Computed values

We ran vdW-DF2 on the CH2 adsorption complex on clean Cu(111) (molecular adsorption, coverage 1.14 nm⁻²) and found that its shortest C_ads–Cu_surf bond distance is 2.03 Å.